BeSiAsP [I212121], wavelength: 940, thickness: 600, diameter: 5, bias: 1.2, gap: HSE06, bands: hse06
functional: a photodiode's simulation (drift-diffusion, with HSE06's gap and carriers and r2SCAN's spectrum)
remark: for evenly absorbed light, since the calculation absorbs none
photodetector bandwidth: 92.99 GHz
saturation photocurrent per unit area: 36383.2 A/cm²

Sc$_{2}$TeS$_{2}$ [P-3m1, No. 164]
functional: HSE06+D3
calculated electronic band gap: 1.62 eV

Th$_{2}$Se$_{5}$ [Pbcn, No. 60], temperature: 600, bands: hse06, doping: 19
functional: r2SCAN's bands fitted to HSE06's (with spin-orbit coupling)
signed HSE06+SOC energy gap of the underlying bands (negative = overlap): 1.30 eV

CsBa$_{2}$Bi$_{2}$O$_{7}$ [I4mm, No. 107]
functional: DFT (r2SCAN)
degree of current spin polarization (negative when minority-spin dominated): 0.00 %
minimum plasma frequency over all directions: 0.04 eV
maximum plasma frequency over all directions: 2.94 eV
product of bulk resistivity and electron mean free path: 64.6 10⁻¹⁶ Ω m²
ρ × λ (best axis): 43.1 10⁻¹⁶ Ω m²
v$_{F}$ (rms): 5.77 10⁵ m/s

Ge(CO$_{3}$)$_{2}$ [Pa-3, No. 205]
functional: DFT (r2SCAN)
shear modulus G: 35.2 GPa
modulus of elasticity: 95 GPa

TlYSe$_{4}$ [P4/nbm, No. 125]
functional: hybrid DFT (HSE06)
calculated minimum direct band gap: 2.17 eV
calculated SOC-corrected band gap: 1.04 eV

CdAl$_{2}$Se$_{4}$ [Fd-3m, No. 227]
functional: DFT (r2SCAN)
enthalpy of formation: -0.92 eV atom⁻¹

Bi$_{2}$MgO$_{5}$(010) [Pbca, No. 61]
functional: DFT (r2SCAN)
ionization potential (IP): 4.84 eV

Rb2PtC2 [P-3m1]
functional: AMSET (on r2SCAN's bands)
photodiode electron mobility μ$_{n}$: 35.0 cm²/(V s)
hole mobility in the photodiode: 15.6 cm²/(V s)

Mg$_{2}$ZnTe$_{3}$ [Cc, No. 9]
functional: DFT (r2SCAN)
cell volume per atom: 32.0 A^3/atom

ZrMoN$_{2}$ [P6$_{3}$/mmc, No. 194]
functional: r2SCAN+rVV10
enthalpy of formation: -1.02 eV atom⁻¹

Fe$_{2}$PdAl$_{2}$B$_{2}$ [Cmmm, No. 65]
functional: DFT (r2SCAN)
cell volume per atom: 10.6 A^3/atom

Ba$_{2}$Al$_{2}$Br [P6$_{3}$/mmc, No. 194]
functional: r2SCAN+rVV10
incompressibility: 32 GPa

Na$_{2}$Sr$_{6}$Ir [Fm-3m, No. 225]
functional: r2SCAN+rVV10
remark: the magnetic order is undecided
magnetic moment per atom: 0.04 μB per atom

ordered MgGeAs$_{0.5}$P$_{1.5}$ [C2, No. 5]
functional: r2SCAN+rVV10
enthalpy of formation: -0.38 eV atom⁻¹

Ba$_{6}$PtAg(10-10) [P-31c, No. 163]
functional: DFT (r2SCAN)
workfunction: 2.39 eV

Y$_{3}$SbO$_{7}$ [Cmcm, No. 63]
functional: r2SCAN with the gap of HSE06, with independent particles
largest principal refractive index in the long-wavelength limit: 1.92
E$_{0}$ (Wemple-DiDomenico model): 10.7 eV

AsClF2 [Ama2], (100) surface
functional: DFT (r2SCAN)
γ$_{surf}$: 0.07 J m⁻²

CuPt-ordered Ga$_{0.5}$Al$_{0.5}$As
functional: DFT (r2SCAN)
r2SCAN Boltzmann-transport lattice thermal conductivity κ$_{l}$ along the best-conducting direction at 300 K: 46.25 W m⁻¹ K⁻¹

Bi$_{2}$Sn$_{3}$Te$_{6}$ [R-3m, No. 166]
functional: HSE06+D3
remark: k-mesh untested
direction-averaged LTC in the isotopically pure limit at 300 K (phonon BTE at the HSE06 level): 1.82 W m⁻¹ K⁻¹

Y$_{2}$RhSi [Amm2, No. 38]
functional: DFT (r2SCAN)
enthalpy of formation: -0.89 eV atom⁻¹

Sr2V3O9 [Cc]
functional: r2SCAN+U
largest local moment: 0.71 μB
μ_0M_s: 0.00 T
energy of the lowest non-ferromagnetic order relative to the ferromagnetic state: -4 meV per magnetic atom

anticotunnite Li$_{2}$O
functional: hybrid DFT (HSE06)
lattice contribution to the a-axis thermal conductivity at 300 K (HSE06 + BTE): 4.09 W m⁻¹ K⁻¹
bb component of the lattice thermal conductivity tensor at 300 K (BTE with HSE06 force constants): 3.90 W m⁻¹ K⁻¹
HSE06 lattice thermal conductivity κ$_{lat}$ in the c direction at 300 K from the phonon Boltzmann equation: 3.53 W m⁻¹ K⁻¹
Λ$_{50}$ at 300 K (phonon BTE, HSE06): 3.4 nm
direction-averaged LTC in the isotopically pure limit at 300 K (phonon BTE at the HSE06 level): 3.87 W m⁻¹ K⁻¹
four-phonon scattering fraction for heat-carrying phonons at 300 K (BTE, HSE06): 18.0 %

Sr$_{2}$ZrO$_{4}$ [P4$_{2}$/ncm, No. 138]
functional: a photodiode's simulation (drift-diffusion, with HSE06's gap and AMSET on r2SCAN's bands)
photodetector bandwidth: 2.95 GHz
η × f$_{3dB}$: 2.95 GHz
saturation photocurrent per unit area: 420.4 A/cm²
QE (λ = 193 nm): 100 %